Computed values

AgHg<sub>2</sub>InTe<sub>4</sub> (P-42m) by r2SCAN+rVV10 -> total magnetic moment per atom 0.0 Bohr magnetons per atom